DFT results

formula; method; remark; result
crystalline V3AlN4 gate electrode on amorphous ZrO2, with 4.5 O/nm² at the interface; r2SCAN meta-GGA; a learned potential made the glass; work function of the separated electrode 6.125 eV
crystalline Cr3Ni on amorphous ZrO2; r2SCAN meta-GGA; a learned potential made the glass; "work function of the separated electrode 4.139 eV; ideal work of separation with unrelaxed surfaces 3.109 J/m2"
crystalline Ti3ZrC4 gate electrode on amorphous HfO2, with 2 O/nm² at the interface; r2SCAN meta-GGA; a learned potential made the glass; "work function of the separated electrode 4.567 eV; ideal work of separation with unrelaxed surfaces 3.611 J/m2"
largely disordered CaZr on amorphous HfO2 with 4.5 O/nm² between them; r2SCAN meta-GGA; a learned potential made the glass; work function of the separated electrode 3.188 eV
crystalline Mo3Pt on amorphous HfO2 with 4.5 O/nm² between them; r2SCAN meta-GGA; a learned potential made the glass; "work function of the separated electrode 5.352 eV; ideal work of separation with unrelaxed surfaces 2.647 J/m2"
MoSi3 on amorphous ZrO2; r2SCAN meta-GGA; a learned potential made the glass; "work function of the separated electrode 4.691 eV; ideal work of separation with unrelaxed surfaces 1.843 J/m2"
crystalline Nb gate electrode on amorphous HfO2, with 2 O/nm² at the interface; r2SCAN meta-GGA; a learned potential made the glass; "work function of the separated electrode 4.534 eV; ideal work of separation with unrelaxed surfaces 2.678 J/m2"
largely disordered Al3Pt gate electrode on amorphous ZrO2, with 7 O/nm² at the interface; r2SCAN meta-GGA; a learned potential made the glass; work function of the separated electrode 4.399 eV
largely disordered TlV on amorphous ZrO2 with 7 O/nm² between them; r2SCAN meta-GGA; a learned potential made the glass; work function of the separated electrode 4.485 eV
crystalline Os3Mo on amorphous Al2O3 with 4.5 O/nm² between them; r2SCAN meta-GGA; a learned potential made the glass; "work function of the separated electrode 5.477 eV; ideal work of separation with unrelaxed surfaces 1.822 J/m2"
Be3Hf on amorphous Al2O3; r2SCAN meta-GGA; a learned potential made the glass; "work function of the separated electrode 3.726 eV; ideal work of separation with unrelaxed surfaces 2.965 J/m2"
AgAl gate electrode on amorphous ZrO2; r2SCAN meta-GGA; a learned potential made the glass; "work function of the separated electrode 4.187 eV; ideal work of separation with unrelaxed surfaces 1.741 J/m2"
crystalline Re3Tc gate electrode on amorphous Al2O3, with 2 O/nm² at the interface; r2SCAN meta-GGA; a learned potential made the glass; "work function of the separated electrode 5.002 eV; ideal work of separation with unrelaxed surfaces 1.461 J/m2"
Nb3V gate electrode on amorphous ZrO2; r2SCAN meta-GGA; a learned potential made the glass; "work function of the separated electrode 3.919 eV; ideal work of separation with unrelaxed surfaces 3.410 J/m2"
crystalline Nb3VN4 gate electrode on amorphous HfO2, with 7 O/nm² at the interface; r2SCAN meta-GGA; a learned potential made the glass; work function of the separated electrode 6.280 eV
crystalline TiN gate electrode on amorphous HfO2; r2SCAN meta-GGA; a learned potential made the glass; "work function of the separated electrode 2.644 eV; ideal work of separation with unrelaxed surfaces 1.686 J/m2"
crystalline NbTiC2 gate electrode on amorphous ZrO2; r2SCAN meta-GGA; a learned potential made the glass; "work function of the separated electrode 3.544 eV; ideal work of separation with unrelaxed surfaces 1.626 J/m2"
crystalline Zr3HfN4 gate electrode on amorphous Al2O3, with 7 O/nm² at the interface; r2SCAN meta-GGA; a learned potential made the glass; work function of the separated electrode 4.787 eV
crystalline Tc3Ni on amorphous Al2O3 with 7 O/nm² between them; r2SCAN meta-GGA; a learned potential made the glass; "work function of the separated electrode 5.586 eV; ideal work of separation with unrelaxed surfaces 1.856 J/m2"
crystalline Hf gate electrode on amorphous ZrO2, with 4.5 O/nm² at the interface; r2SCAN meta-GGA; a learned potential made the glass; "work function of the separated electrode 4.047 eV; ideal work of separation with unrelaxed surfaces 3.750 J/m2"
largely disordered Ti3Ni gate electrode on amorphous HfO2, with 7 O/nm² at the interface; r2SCAN meta-GGA; a learned potential made the glass; work function of the separated electrode 3.794 eV
crystalline Ta3Pt gate electrode on amorphous Al2O3, with 4.5 O/nm² at the interface; r2SCAN meta-GGA; a learned potential made the glass; "work function of the separated electrode 4.811 eV; ideal work of separation with unrelaxed surfaces 2.509 J/m2"
crystalline Pt3Ti on amorphous HfO2 with 7 O/nm² between them; r2SCAN meta-GGA; a learned potential made the glass; "work function of the separated electrode 5.334 eV; ideal work of separation with unrelaxed surfaces 3.226 J/m2"
BiSb gate electrode on amorphous HfO2; r2SCAN meta-GGA; a learned potential made the glass; "work function of the separated electrode 4.172 eV; ideal work of separation with unrelaxed surfaces 0.246 J/m2"